First-principles data

Within PBEsol+SOC, Cd3MnS3Se (space group Amm2) (+2% biaxial strain in the (001) plane) is found to have a magnetic moment of 0.6 μB/atom.
UCuSn (space group P63/mmc) (+1% biaxial strain in the (0001) plane) was studied in HSE, where its density of states within about 0.2 eV of the Fermi level equals 0.496 states/eV per atom, its spin polarisation near the Fermi level equals 9.41 % and its largest spin moment on one atom equals 2.392 μB.
Eu2CuH6 (space group P-3m1) was studied in LDA+U, where its magnetic moment equals 1.5 μB/atom.
Within PET-OMAD-S (machine-learned potential), Nb4CoPt3Al4 (space group Pm) (-1.6% uniaxial strain along [010]) is found to have a volume of 15 Å³/atom.
Within MACE-MPA-0 (machine-learned potential), TaCu5 (space group P4/mmm) is found to have a lowest optical phonon at the zone centre (negative if imaginary) of 70.91 cm⁻¹.
ScRh2CoB (space group P4/mmm) was studied in GGA-PBEsol, where its formation energy equals -0.6 eV/atom.
GaTeS (space group P2_1/c) was studied in PET-OMAD-S (machine-learned potential), where its shear modulus (Hill average) equals 21.62 GPa, its Young's modulus (Hill average) equals 55.34 GPa, its Poisson's ratio (Hill average) equals 0.280, its longitudinal speed of sound in a polycrystal equals 3.626 km/s, its transverse speed of sound in a polycrystal equals 2.005 km/s and its elastic Debye temperature equals 231.8 K.
Within rVV10, C3Br6 (space group P-1) is found to have a lattice constant a of 7.574 Å, a lattice constant b of 7.947 Å, a lattice constant c of 8.085 Å, a density of 3.818 g/cm³ and a mean distance to the nearest neighbour of 1.776 Å.
Within mBEEF, Mo2Au (space group I4/mmm) (at 5 GPa) is found to have a density of states within about 0.2 eV of the Fermi level of 0.639 states/eV per atom and a mean Fermi velocity of 5.927 10⁵ m/s.
Within HSE, FePt4Zn (space group P4/mmm) (-4.5% biaxial strain in the (001) plane, other dimensions held) is found to have a magnetic moment of 0.6 μB/atom.
Within HSE06@PBE, GaB3N4 (space group Imm2) (at 6 GPa) is found to have a theoretical band gap of 2.3 eV.
Within GGA-PBEsol, SnSb2O6 (space group P-31m) is found to have a bulk modulus of 103 GPa.
Ni5GaP (space group P4/mmm) was studied in SevenNet-l3i5 (machine-learned potential), where its formation energy equals -0.4 eV/atom.
Within r²SCAN, Fe5CoPt4 (space group Cmmm) (on the lattice of Fe5CoNi4) is found to have a density of states within about 0.2 eV of the Fermi level of 0.556 states/eV per atom, a spin polarisation near the Fermi level of -36.05 % and a largest spin moment on one atom of 2.838 μB.
Within HSE06+BSE, SrHOBr (space group P6_3mc) is found to have a refractive index at 589 nm with excitons of 1.863.
Within CHGNet 0.3.0 (machine-learned potential), V5Mo3 (space group P4/mmm) (+2.4% uniaxial strain along [001], other dimensions held) is found to have an energy relative to the unstrained cell of 7.206 meV/atom and a uniaxial stress, positive in tension of 6.573 GPa.
Within r2SCAN+rVV10, CrAl3 (space group I4/mmm) is found to have a density of states within about 0.4 eV of the Fermi level of 0.297 states/eV per atom and a largest spin moment on one atom of 2.858 μB.
Ca2Ir3Sn (space group R-3m) was studied in MACE-MPA-0 (machine-learned potential), where its bulk modulus equals 131 GPa.
KBiHfTiO6 (space group F-43m) was studied in GGA-PBEsol (remark: doubtful), where its hole mass (harmonic mean over directions) equals 1.496 m_e.
MgCdSSe (space group R3m) was studied in SevenNet-0 (machine-learned potential), where its formation energy equals -1.0 eV/atom.
Within GGA-PBEsol, SrCaMgAl7 (space group P-4m2) (at 8 GPa) is found to have a density of states within about 0.4 eV of the Fermi level of 0.259 states/eV per atom.
Within MS-B86bl, Sc2SbO2 (space group I4/mmm) is found to have a formation energy of -2.5 eV/atom.
Al3Co (space group Immm) was studied in r²SCAN, where its density equals 3.852 g/cm³, its mean distance to the nearest neighbour equals 2.420 Å, its lattice constant a equals 2.620 Å, its lattice constant b equals 3.998 Å, its lattice constant c equals 11.51 Å and its mean distance from the Al site to its 8 nearest neighbours equals 2.662 Å.
LuNb2Al4 (space group I4/mmm) was studied in optB88-vdW, where its formation energy equals -0.4 eV/atom.